First-principles data

With HISS, we obtain for a Zn substitutional on Si in 4H-carborundum (space group P63mc) (hexagonal Si site, net spin 2 μB at charge 0 and 1 μB at charge -1, metastable configuration at charges 0 and -1) (remark: the spin is unsure; such barriers missed their lab check, and real ones can be far lower) a Marcus barrier for valence-band hole capture by the -1 charge state of 0.15 eV.
Calculations on a Na substitutional on Zn in ordered Mg0.5Zn0.5Se (space group P-4m2) (ordered alloy) with hybrid DFT (HSE06) (remark: this charge state isn't settled) yield a d_min(Na–Se), q = +1 of 2.60 Å, a distance of the Na atom from the lattice site, charge +1 of 0.78 Å, a d_min(Na–Se), q = -1 of 2.69 Å and a distance of the Na atom from the lattice site, charge -1 of 0.02 Å.
With r2SCAN+rVV10, we obtain for a single boron atom on the (100) face of platinum (remark: not checked against measurements) an adsorption energy referenced to the isolated gas-phase atom (negative if bound) of -8.224 eV.
Calculations on the elementary step chd* → cyclo[CH2CHCHCHCHCH]* + H* on Ir(111) with coadsorbed Cl at 6.8 per nm² (1.03 nm² cell, chd: 1,3-cyclohexadiene) with rev-vdW-DF2 (remark: the barrier may be too high, as the path starts above the reactants' lowest state; the layer rearranges into a higher form than its reference, and a lower one may exist) yield a TS C···H distance (bond cleavage) of 1.48 Å, a magnitude of the imaginary frequency at the transition state in the rigid-slab approximation of 700 cm-1, a transition-state net Bader charge of the adsorbate of 0.20 e and a ΔZPE‡ (forward) of -0.13 eV.
With detailed balance with unit sticking on RPBE//rev-vdW-DF2, we obtain for Al(CH3)Cl2* on Al/Cu-terminated θ-CuAl2(101) (remark: the same calculation in rev-vdW-DF2 missed its lab check on binding energies) a log10 of the rate constant for desorption in s⁻¹ at 200 °C of 11.6, a log10 of the rate constant for desorption in s⁻¹ at 300 °C of 12.4 and a log10 of the rate constant for desorption in s⁻¹ at 400 °C of 13.0.
With DD-PBE0 on HSE06 geometries, we obtain for a pair made of a F substitutional on O and a Sc substitutional on Hf in ferroelectric orthorhombic hafnium(IV) oxide (charge +1, spin 1/2, on the O site with 3 Hf at a mean 2.10 Å, about C1 symmetry, nucleus: O with 3 Hf at 2.03 to 2.23 Å, 2.56 Å from the atom with the most spin) (remark: a lower, rearranged state exists; the electron may be partly the host's own) a ¹⁷O hyperfine coupling (A_xx + A_yy + A_zz)/3 of -14.9 MHz, a ¹⁷O dipolar hyperfine coupling T (A∥ = a_iso + 2T) of -18.4 MHz, a ¹⁷O C_Q of 2.18 MHz and a Voronoi spin population of the atom of 0.108 electrons.
Calculations on an interstitial O atom in MoN (molybdenum mononitride) (space group Pnma) (minimum-energy configuration, O_N plus kicked-out N, O coordination 6 Mo + 4 N, off-lattice host N) with DFT (r2SCAN) (remark: rough, from a coarse k-mesh) yield a relaxation volume ΔV_rel of 11.3 Å3.
With r2SCAN + Landauer transport, we obtain for B20 CoSi(001) / N-terminated rock-salt TaN(111), 7 atomic planes thick / B20 CoSi(001) (lowest layer named first, shared in-plane supercell holding 5:12:5 surface cells, peak strain 2.7%, angle between close-packed rows across the lower interface 7°, across the upper 7°) (remark: this method missed its lab check on sharp joins of pure metals; an idealized interface; sensitive to the Fermi level; a layer is distorted or partly rebuilt; sensitive to the cell, as the crystal has few channels) a resistance–area product (RA) of 164 fΩ m² and a Landauer–Büttiker conductance per unit area of 0.005592 ×10¹⁵ S/m².
Calculations on the reaction GaCl3(g) + NH2* → NH(GaCl2)* + HCl(g) (exchange with a surface group; the two bonds swap partners) at a surface Al atom on otherwise uncovered (10-10) surface of AlN (next to an H-covered N atom, in-plane cell area 1.23 nm²) with rev-vdW-DF2//r2SCAN+rVV10 (remark: not checked against measurements; the products lie above the transition state; the reference surface relaxed to a lower form; the saddle covers only part of the step; the surface rearranged as it relaxed) yield an activation energy from the adsorbed state of 2.21 eV, a transition-state energy relative to the separated reactants of -1.26 eV and an overall energy barrier including desorption (largest rise from any state to a later one) of 2.80 eV.
With hybrid DFT (HSE06), we obtain for B on Si's site with added H near the interface of nitrided SiO2 on 4H-SiC(11-20) (Δz = 1.9 Å into 4H-SiC from interface 1) (remark: one site in one model; not checked against measurements) a dissociation energy for release of a free H atom, defect charge q = +1 in both initial and final states of 3.62 eV, a dissociation energy for release of a free H atom, defect charge q = 0 in both initial and final states of 4.12 eV, a dissociation energy for release of a free H atom, defect charge q = -1 in both initial and final states of 1.10 eV, a H binding energy E_B w.r.t. the free atom in the p-type limit (E_F at the VBM of 4H-SiC, positive means bound) of 3.92 eV, a binding energy relative to an isolated H atom with the Fermi level at midgap of 4H-SiC (positive = bound) of 3.22 eV and an E_bind(H) (isolated-atom reference, exothermic positive, E_F = E_CBM of 4H-SiC) of 1.66 eV.
Calculations on a Ga atom (bonded to 4 O; 2.99 Å from the defect) at interstitial H (charge -1; as H on metal; nearest metals In at 1.8 Å, In at 2.2 Å, In at 2.5 Å, Ga at 3.0 Å and Ga at 3.2 Å) in amorphous In-Ga mixed oxide with a molar In-to-Ga ratio of 1:1 with HSE06 on r2SCAN geometries (remark: such values missed their lab check; a learned potential made the glass; usually not the lowest form at this charge) yield a ⁷¹Ga quadrupole coupling constant (C_Q) of -11.1 MHz.
With TASK on r2SCAN geometries, we obtain for heavily Se-doped In2O3 (Ia-3) with 2.08% substitution on the O sublattice (9.5×10²⁰ cm⁻³) (neutral dopants in a periodic supercell, undoped r2SCAN lattice parameters, without SOC) (remark: not checked against measurements) a computed centroid of the Se p-derived gap state above the VBM of 0.54 eV, a computed lowest energy of the Se-derived p level in the gap, relative to the valence band maximum of 0.21 eV, a computed selenium p gap-level top above the VBM of 0.80 eV, a fractional occupation of the Se p impurity level within the gap of 100 % and a share on Se of the Se p level in the gap of 28 %.
Calculations on an O atom (bonded to 1 In, 1 Ga and 1 Zn at 1.92 to 2.17 Å) in amorphous mixed oxide of indium, gallium and zinc in the atomic proportions 3:2:1 (pristine structure from quench run 8) with LAK on r2SCAN geometries (remark: such values missed their lab check; a learned potential made the glass) yield a ¹⁷O quadrupolar coupling constant C_Q of 3.78 MHz.
Calculations on an interstitial P atom in rhombohedral dibismuth tritelluride with DD-RSH-CAM yield a d_min(P–Te), q = +3 of 2.57 Å and a d_min(P–Te), q = -1 of 2.42 Å.
Calculations on hydrolytic cleavage of the indium–nitrogen bond of the InN model compound InF2(H2O)-NHIn(OH)2(H2O) by H3O⁺ in aqueous acid (hydrolysis reaction, 3 additional explicit waters, etchant concentration 1 mol/L) with r2SCAN-D4/SMD//B3LYP-D4 (remark: this method missed its lab check; includes the metal's uptake of water; the metal may hold too few waters; forms with a further bridge, which can be much lower, were left out) yield a ΔG_RC relative to isolated reactants (T = 25 °C) of -87.9 kJ/mol, a ΔG(TS) relative to separated reactants (In–N bond breaking, H transfer, 25 °C) of -15.6 kJ/mol and a ΔG of the product complex vs. separated reactants (25 °C) of -91.8 kJ/mol.
With r2SCAN on r2SCAN+rVV10 geometries, we obtain for a surface Ge atom (bonded to 3 Ge, and to Al of the adsorbate; 0.2 Å below the adsorbate-free surface's top heavy atom) beside the adsorbed product of the step AlMe2(OiPr) → AlMe(OiPr)* + Me* on adsorbate-free Ge(100) with buckled Ge-Ge dimers in a p(2×2) arrangement (0.78 nm⁻² coverage) (remark: the product may have lower forms) a Q_Bader of Ge (ground state) of -0.56 e and a Bader charge of Ge with the core hole (hole charge included) of -0.79 e.
With RPBE//r2SCAN+rVV10, we obtain for the reaction Bi (second layer) + Ge (top layer) → Bi (top layer) + Ge (second layer) (direct exchange between the top two layers; the two bonded atoms swap places directly, with no adatom or vacancy to help) on clean 2×1 Si(001) with all top-layer sites occupied by germanium (2.36 nm² simulation cell) (remark: not checked against measurements; may be too high, as neighbouring dimers tilt alike at a saddle) an E_a,rev (largest minimum-to-saddle rise) of 1.60 eV.
With r2SCAN+rVV10, we obtain for the band of the rock of NH2 bonded to Si (3 modes per cell) at the reacting site before the step N-H* + Hf(NMe2)4 → N-Hf(NMe2)3* + HNMe2 on amorphous Si3N4 with surface NH2 (4.3 nm⁻²) and NH (4.3 nm⁻²) (slab model with a cell area of 1.2 nm²) (remark: such values missed their lab check in r2SCAN+rVV10; one small patch, and a learned potential made the glass) an intensity-weighted band center in the harmonic approximation of 857 cm-1 and a harmonic wavenumber after deuteration (H → D) of 691 cm-1.
Calculations on Zn on In's site with added H near the interface of amorphous HfO2 on amorphous In2O3 (3.1 Å into the amorphous In2O3 from interface 1) with DFT (r2SCAN) (remark: one site in one model; includes a wider rearrangement of the stack; not checked against measurements) yield an E_b(H) referenced to H interstitial 4.9 Å inside a-In2O3, bound > 0, E_F = E_V of a-In2O3 of 0.07 eV.
With PBE0-D3(BJ)//ωB97X-D3(BJ), we obtain for the gas-phase oxidative addition of SiH2Cl2 to Ru(CH2CHCHCH2)(CO)2 to form RuH(CH2CHCHCH2)(SiHCl2)(CO)2 (remark: the same calculation in ωB97M-V missed its lab check on transition metals' reaction enthalpies; a species has a lower, rearranged form; the bond is only partly broken in the product) a heat of reaction ΔH at 298 K of -136.6 kJ/mol.
With DFT (r2SCAN), we obtain for interstitial F diffusion along the (113) twin boundary in C54-type TiSi2 (in the a<b<c setting) (remark: not checked against measurements; some host atoms leave their sites in the lowest form) an energy change on moving the defect from bulk TiSi2 to the boundary (negative if energetically favourable) of -2.58 eV.
Calculations on the reaction Al-N + H2 → Al-H + H-N of one molecule with one Al-N bond in a-Al3O3N (final state for a typical Al–N bond (1.97 Å), Al coordinated by 3 O and 2 N, leaving N coordinated by 4 Al, angles to the bond 88°, 98° and 124°) with r2SCAN+rVV10 (remark: a learned potential made the glass; other bonds change too) yield a q_Bader(attacked Al) of 2.41 e, an AIM charge on the departing nitrogen atom of -1.98 e, a Bader effective charge of the attacking H atom from the molecule of -0.78 e and a net Bader charge on the transferring H of 0.34 e.
Calculations on an N atom (bonded to 2 C and Si, and to Zn of the surface; one of 2 alike) of intact adsorbed SiMe2(NMe2)2 on hydroxylated wz-ZnO(0001) (5.6 μ-OH nm⁻²) (0.92 nm⁻² coverage) with r2SCAN ΔSCF on r2SCAN+rVV10 geometries (remark: its lab check passed, but had no case like this; the slab has an unscreened polarization field; the slab's own field lowers the top's lines by roughly 0.2 eV against the substrate's; a bond of the surface opens) yield a N 1s BE (vs. E_vac of the adsorbate-free surface, one-point calibration to experiment) of 402.30 eV.
With r2SCAN+rVV10//rev-vdW-DF2, we obtain for RhF6(ads) on (Al,Rh)-terminated RhAl(110) with CH3CH(CH2)CH3(ads) already present at 3.0 nm⁻² (periodic surface cell of 1.01 square nanometres) (remark: the same calculation in rev-vdW-DF2 missed its lab check on clean surfaces; it may split as it lands) a binding energy to the surface (negative if bound) of -7.98 eV.